Calculated properties

| Compound | Symmetry | Case | Functional | Formation energy [eV/atom] |
|---|---|---|---|---|
| Sr$_{8}$CaAu$_{6}$ | R$\bar{3}$, no. 148 | spin-unpolarized | r2SCAN | -0.70 |
| NbH | Cccm, no. 66 | - | r2SCAN | -0.28 |